DFT results

At the GGA-PBEsol level, SiSn3 [P3m1] (uniaxial [0001] strain of -2.25%, laterally clamped) shows a DOS within ~0.2 eV of E_F of 0.092 states/eV per atom, an E_strained − E_unstrained of 5.416 meV/atom and a uniaxial normal stress (compression negative) of -2.560 GPa. According to HSE06@PBE, hexagonal lanthanum bromide [P6_3/m] has a calculated E_g (direct) of 5.393 eV. In the lab, it shows a band gap of 5.3 eV. At the HSE06 hybrid DFT level, HfTi2GeO8 [Pm] shows a calculated electronic band gap of 4.95 eV. At the GGA-PBEsol level, Pb3Ru2O7 [I4/mmm] shows a V/N of 13.1 Å³ per atom.